{"formula": "tetragonal CsPb2Cl5", "sg": "I4/mcm", "xc": "r2SCAN+rVV10 and r2SCAN", "electron–LO-phonon coupling constant αe": 4.90, "stabilisation energy of the electron polaron [meV]": 106, "⟨ħω_LO⟩ [meV]": 20}
{"formula": "KZn(BH4)3", "sg": "R3", "xc": "DFT (r2SCAN)", "electron–LO-phonon coupling constant αe": 6.60, "hole Fröhlich parameter αh": 9.96, "⟨ħω_LO⟩ [meV]": 23}